Computed values

[r²SCAN+rVV10] monolayer MoS2, after replacing 8.6 S per nm² by 2 O each, 1.40 nm² cell (remark: a rebuilt layer, which a real surface needn't reach; from a provisional projection): ICOHP(O-Mo), mean for added O bonded to 3 Mo = -3.91 eV, mean O-Mo bond order (ICOBI) for added O bonded to 3 Mo = 0.56